Q: What does LDA on r2SCAN geometries give for the coherent twin interface on the (111) plane in cubic AlSb (F-43m, no. 216) (a rotation twin)?
A: The step in an electron's potential energy across the fault (going towards the cation face) is 0.004 eV.